Computed values

aqueous cleavage of the Si-O bond of Si(OH)2F-OH by F⁻ with NH4⁺, reactants plus 3 explicit H2O, preformed etchant complex conc. 1 M, associative mechanism by ωB97M-V/SMD//B3LYP-D4 (remark: this method missed its lab check; in ωB97M-V/SMD it lies below a neighboring minimum, so is no barrier from that side) -> ΔG(TS2, 2 H transfers) vs. separated reactants at 25 °C 39.2 kJ/mol
clean Al(100) + 6.3 O/nm², recoil ejection of O from the surface, outward normal impulse on an outermost oxygen atom bound to the surface via 3 aluminum neighbors, recoil energy 11.14 eV, one trajectory in a 1.27 nm² simulation cell at 0 K by r2SCAN molecular dynamics -> magnetic moment from the spin density inside the O's atomic spheres at a simulation time of 4.72 fs 0.00 μ_B, magnetic moment from the spin density inside the O's atomic spheres at a simulation time of 9.95 fs 0.00 μ_B, magnetic moment from the spin density inside the O's atomic spheres at a simulation time of 15.13 fs 0.50 μ_B, magnetic moment from the spin density inside the O's atomic spheres at a simulation time of 22.81 fs 0.90 μ_B, magnetic moment from the spin density inside the O's atomic spheres at a simulation time of 32.21 fs 1.07 μ_B, magnetic moment from the spin density inside the O's atomic spheres at a simulation time of 41.24 fs 1.17 μ_B